{"compound": "alpha-aluminum(III) oxide", "system": "point defect Rh_i, net spin 2 μB at charge +1 and 1 μB at charge 0", "method": "DD-r2SCAN", "transition level ε(+/0) measured from the VBM [eV]": 6.96, "transition level ε(+/0) measured down from the CBM [eV]": 3.19}
{"compound": "Al(CH3CH(CH2)CH3)(Cp)* → Al(Cp)* + CH3CH(CH2)CH3* on Al/Co-terminated CoAl(110)", "method": "harmonic transition-state theory on r2SCAN+rVV10//rev-vdW-DF2", "remark": "the same calculation in rev-vdW-DF2 missed its lab check on barriers; a much lower path may exist; the slab's lower magnetic state isn't used", "300 °C reverse rate constant per site at unit coverages, log10(k/s⁻¹)": -0.2}
{"compound": "aluminium nitride", "space_group": "P6_3mc, No. 186", "system": "ordered alloy formed by replacing 1 out of every 4 Al atoms with Ga, wurtzite structure, neutral Al3GaN4 cell of symmetry P3m1, Ga fills whole (0001) planes, in shear on (10-10) along [-12-10], other stresses relaxed", "method": "HSE06 on r2SCAN geometries", "remark": "on a coarse k-mesh that may miss the band edges", "energy gap Eg at the strain where the r2SCAN stress is largest (top of the filled states to bottom of the empty states, vanishing if the solute adds free electrons or holes) [eV]": 3.91}
{"compound": "monoclinic hafnium(IV) oxide", "system": "point defect H_O, threefold O site, charge +1, no free-carrier scattering, 1e20 defects/cm³, axes a < b < c", "method": "PBEsol (partly with r2SCAN force constants) + T-matrix and Boltzmann transport", "remark": "the same calculation in r2SCAN missed its lab check on dopants that give free carriers; the defect's scattering is probably a little low; the host's anharmonic force constants fit less well than usual", "κph (∥ a, 300 K) [W m-1 K-1]": 12.1, "phonon thermal conductivity in the b direction at room temperature [W m-1 K-1]": 13.8, "phonon thermal conductivity normal to the (001) plane at room temperature [W m-1 K-1]": 10.5}
{"compound": "a-SiO2 with a surface OH coverage of 4.1 per nm²", "system": "SiH2I2 adsorbed, 1.45 nm² cell", "method": "r2SCAN+rVV10", "remark": "one patch of a glass that a learned potential made; the slab has a lower form", "shortest distance from the molecule's I to the surface's H [Å]": 2.62, "net charge of the adsorbed molecule by Bader charge analysis [e]": 0.09}
{"compound": "low-density amorphous structure of InGaZnO4 at 4.75 grams per cubic centimetre", "system": "Ga atom (bonded to 4 O; 3.82 Å from the defect) at interstitial H (charge -1; as a hydroxyl; nearest metals Zn at 2.5 Å, In at 2.6 Å, Zn at 2.6 Å, In at 3.0 Å and Zn at 3.0 Å)", "method": "HSE06 on r2SCAN geometries", "remark": "such values missed their lab check; a learned potential made the glass; it may ionize in a larger cell; metals trap two of the electrons, and in HSE06 such forms are almost never as stable as charge +1; the sign means little, as η is near 1", "⁷¹Ga C_Q [MHz]": 9.2}
{"compound": "reaction Ru(tmm)(CO)3* → Ru(CH2C(CH)CH2)(CO)3* + H* on Ru(0001) precovered with 7.5 H per nm²", "system": "1.59 nm² cell, tmm: trimethylenemethane", "method": "r2SCAN+rVV10//rev-vdW-DF2", "remark": "the same calculation in rev-vdW-DF2 missed its lab check on clean surfaces' barriers", "ETS − E(gas-phase reactant) [eV]": -3.37, "transition-state destabilisation relative to the clean surface, both energies referenced to the gas (positive = less stable) [eV]": 0.24}
{"compound": "polar orthorhombic (Pca21) HfO2 with Sc on 12.5% of the cation sites and F on 6.25% of the anion sites", "system": "stress-free, one quasi-random Hf28Sc4O60F4 cell", "method": "r2SCAN+rVV10", "remark": "not checked against measurements", "unit-cell dimension a [Å]": 5.227, "b lattice parameter [Å]": 5.018, "lattice parameter c [Å]": 5.056}
{"compound": "elemental silicon", "system": "point defect Ta_Si, charge -1, spin 1, about Td symmetry, nucleus: Si with 4 Si at 2.36 Å, 8.05 Å from the atom with the most spin, mean of 24 alike", "method": "PBEsol on HSE06 geometries", "remark": "the isotropic part lacks core polarization", "²⁹Si a_iso [MHz]": -1.22, "anisotropic ²⁹Si hyperfine constant b (A∥ = a + 2b) [MHz]": -0.07}
{"compound": "gas-phase reaction TaH2Cl⁻ → TaH2 + Cl⁻", "method": "ωB97M-V//ωB97X-D3(BJ)", "remark": "not checked against measurements; a ground state's spin is unsure", "dissociation energy at 0 K [eV]": 2.71}
{"compound": "Ti(NMe2)4 adsorbed on bare Ge(100), with buckled dimers (p(2×2))", "system": "coverage 0.78 per nm², intact", "method": "RPBE-D3//r2SCAN+rVV10", "remark": "the same calculation in r2SCAN+rVV10 missed its lab check", "E_ads (negative for stable adsorption) [eV]": -1.50}
{"compound": "N-doped Pca2₁ Hf0.5Zr0.5O2 with N substituting on 6.25% of the anion sublattice and compensating O vacancies on 3.12% of O sites", "system": "stress-free, one quasi-random Hf16Zr16O58N4 cell, uniform polarization reversal through the tetragonal structure", "method": "HSE06 on r2SCAN+rVV10 geometries", "remark": "not checked against measurements; the reversed state isn't stable", "barrier to reach the tetragonal phase [meV per formula unit]": 19.8}